We ran r2SCAN on orthorhombic Pd$_5$SnAs$_2$ (Immm) and found that its density of states within about 0.4 eV of the Fermi energy is 0.473 states/eV per atom.